DFT results

1. the gas-phase silylation WCl5 + SiH2Cl2 → W(SiHCl2)Cl4 + HCl: r²SCAN-D4//ωB97X-D3(BJ) (remark: not checked against measurements; strong spin-orbit coupling is left out) ΔH<sub>rxn</sub> at 298 K 77.8 kJ/mol
2. gas-phase ligand exchange Ni(EtCp)2 + AlH3 → NiH(EtCp) + AlH2(EtCp): r²SCAN-D4//ωB97X-D3(BJ) (remark: not checked against measurements) ΔH<sub>rxn</sub> at 298 K 82.9 kJ/mol
3. the gas-phase reaction Ga(NEt2)3 + H2S → Ga(NEt2)2(SH) + HNEt2: r²SCAN-D4//PBE0-D3(BJ) (remark: not checked against measurements) enthalpy of reaction at 298 K -63.7 kJ/mol
4. gas-phase reaction BMe2(NEtMe) → BMe2(NHMe) + C2H4: r²SCAN-D4//PBE0-D3(BJ) (remark: not checked against measurements) enthalpy of reaction at 298 K 77.0 kJ/mol